ordered CdSe₀.₈Te₀.₂(100) surface (space group I4̄), 19.5 Å thick film by GAM => ionization energy 5.34 eV